Computed values

Calculations on the (101) face of tetragonal Al<sub>2</sub>MnTe<sub>4</sub> (I-42m, No. 121) (outermost layer Te, subsurface Al, from the bulk band edges) with HSE06 yield an electron affinity χ of 4.1 eV.